When Mg2Cd2HgTe5 in R3m (at 3 GPa) is calculated with DFT-LDA, the volume is 31.0 A^3/atom.